First-principles data

Q: What does DFT-r2SCAN give for the (100) surface of Cd3SeS2 in Imm2 (8.4 Å film)?
A: The surface energy γ is 0.4 J/m².

Q: What does DFT-PBEsol give for YScInGaN4 in P2/m?
A: The effective mass of electrons is 0.45 m₀.

Task: estimate the DFT-PBE result for Cs2PdC2(11-20) in P-3m1 (11.5 Å film).
Answer: E_vac − E_CBM 1.2 eV

Q: What does DFT-r2SCAN give for Sc2CS(11-20) in P3m1 (5.7 Å film) (remark: doubtful: it includes the strain energy of another functional's geometry)?
A: The surface energy γ is 1.0 J/m².